[DFT (r2SCAN)] magnesium borohydride [F222]: electron mass parallel to the c-axis = 0.78 m_e, b-axis electron effective mass = 0.78 m_e, m_e*[100] = 0.83 m_e
[DFT (r2SCAN)] Sr(PF6)F [P-1]: effective electron mass along a direction 36° from [010] = 0.55 m_e, electron effective mass m_e* at 36° from the (001) normal = 0.63 m_e, conduction-band effective mass 6° off the bc-plane normal = 0.69 m_e
[DFT (r2SCAN)] Pu2BiK3O9 [Cm]: b-axis electron effective mass = 5.0 m_e, m_e*[100] = 15 m_e
[DFT (r2SCAN)] Na4PdU3N8 [C2/m]: effective mass m_n* for electrons 2° away from the a axis = 3.1 m_e, b-axis electron effective mass = 5.2 m_e, electron effective mass m_e* at 2° from the (001) normal = 27 m_e
[r²SCAN+U] dicalcium ferrite [Fmmm]: m_e*[100] = 3.5 m_e, b-axis electron effective mass = 4.9 m_e, electron mass parallel to the c-axis = 6.3 m_e
[r²SCAN+rVV10] Np2PaTl2Se6 [C2/m]: b-axis electron effective mass = 1.7 m_e, m_e*[100] = 2.1 m_e
[r²SCAN+rVV10] C7H7BrOS [P2_12_12_1]: m_e*[100] = 3.2 m_e, electron mass parallel to the c-axis = 3.4 m_e, b-axis electron effective mass = 7.7 m_e
[r²SCAN+rVV10] K4IBr2Cl [Imma]: b-axis electron effective mass = 0.39 m_e, electron mass parallel to the c-axis = 0.39 m_e, m_e*[100] = 0.40 m_e
[DFT (r2SCAN)] BeLuKS3 [Cmcm]: m_e*[100] = 0.31 m_e, b-axis electron effective mass = 1.0 m_e, electron mass parallel to the c-axis = 1.1 m_e
[r²SCAN+U] Mn2CsF6 [Imma]: electron mass parallel to the c-axis = 0.78 m_e, b-axis electron effective mass = 0.99 m_e, m_e*[100] = 1.2 m_e
[DFT (r2SCAN)] CsNaPtF6 [P312]: m_n* parallel to the (001) plane = 16 m_e, electron mass parallel to the c-axis = 18 m_e
[r²SCAN+rVV10] CuSm2CsSe4 [Cmcm]: m_e*[100] = 0.28 m_e, b-axis electron effective mass = 0.99 m_e, electron mass parallel to the c-axis = 1.7 m_e
[DFT (r2SCAN)] Cr3InSe3 [P6_3/m]: m_n* parallel to the (001) plane = 1.9 m_e, electron mass parallel to the c-axis = 0.38 m_e
[r²SCAN+U] NiIr2F8 [C2/m]: electron mass parallel to the c-axis = 2.5 m_e, m_e* (⊥ bc) = 9.2 m_e
[r²SCAN+rVV10] GaSrNaP2 [C2/m]: b-axis electron effective mass = 0.13 m_e, conduction-band effective mass 14° off the bc-plane normal = 0.24 m_e, electron effective mass in a direction tilted 14 degrees from the c axis = 0.25 m_e
[DFT (r2SCAN)] calcium tellurite [P2_1]: m_e*[100] = 1.2 m_e, b-axis electron effective mass = 1.9 m_e
[DFT (r2SCAN)] AlPt2Ti2Sb [I-42d]: m_n* parallel to the (001) plane = 0.64 m_e, electron mass parallel to the c-axis = 1.2 m_e
[r²SCAN+U] FeCuAgO4 [C2/m]: b-axis electron effective mass = 1.7 m_e, electron mass parallel to the c-axis = 3.0 m_e, m_e* (⊥ bc) = 18 m_e
[DFT (r2SCAN)] Ra2AmF8 [C2/m]: b-axis electron effective mass = 33 m_e
[DFT (r2SCAN)] Ba2V2O7 [C2/m]: electron effective mass in a direction tilted 12 degrees from the c axis = 2.1 m_e, conduction-band effective mass 12° off the bc-plane normal = 3.7 m_e, b-axis electron effective mass = 14 m_e
[r²SCAN+rVV10] In2TlKBr4 [P2/m]: b-axis electron effective mass = 0.26 m_e, electron effective mass along [101] = 0.28 m_e, electron effective mass along [10−1] = 0.83 m_e
[DFT (r2SCAN)] Sn2RhCoTa2 [Pm]: conduction-band effective mass 5° off the bc-plane normal = 1.1 m_e, b-axis electron effective mass = 1.4 m_e, electron effective mass in a direction tilted 5 degrees from the c axis = 2.6 m_e
[r²SCAN+U] FeGaO3 [P1]: m_e*[100] = 10 m_e
[r²SCAN+U+rVV10] MoRbH2Cl8 [P-1]: conduction-band effective mass 11° off the bc-plane normal = 1.5 m_e, effective electron mass along a direction 2° from [010] = 2.5 m_e
[r²SCAN+rVV10] ZnSr2As2 [Ibam]: b-axis electron effective mass = 0.35 m_e, electron mass parallel to the c-axis = 0.92 m_e, m_e*[100] = 1.2 m_e
[r²SCAN+U] V3TiO8 [Cc]: conduction-band effective mass 7° off the bc-plane normal = 2.0 m_e, b-axis electron effective mass = 2.4 m_e, electron effective mass in a direction tilted 7 degrees from the c axis = 12 m_e
[r²SCAN+U] Cu2Fe3NbP6O24 [P1]: effective mass m_n* for electrons 12° away from the a axis = 19 m_e
[r²SCAN+rVV10] C11H9AgCl4N2O2 [P21]: b-axis electron effective mass = 33 m_e
[r²SCAN+U] Cr5Sr9O18 [Cmc2_1]: electron mass parallel to the c-axis = 18 m_e, b-axis electron effective mass = 19 m_e
[r²SCAN+rVV10] PtSnS4 [P2/m]: conduction-band effective mass 20° off the bc-plane normal = 0.50 m_e, b-axis electron effective mass = 0.62 m_e, electron effective mass in a direction tilted 20 degrees from the c axis = 0.70 m_e
[r²SCAN+rVV10] MgSrRbBr5 [C2/c]: electron effective mass in a direction tilted 5 degrees from the c axis = 0.40 m_e, electron effective mass perpendicular to that direction = 0.37 m_e
[r²SCAN+U] BaTi6O12 [C2/m]: b-axis electron effective mass = 5.5 m_e, electron effective mass m_e* at 20° from the (001) normal = 6.8 m_e, effective mass m_n* for electrons 20° away from the a axis = 12 m_e